{"formula": "monoclinic Al3InP2Sb2", "sg": "Cm", "xc": "HISS", "remark": "doubtful: it includes the strain energy of another functional's geometry", "mixing enthalpy with respect to Cm Al2PSb and Cm In2PSb [meV/atom]": 15.85}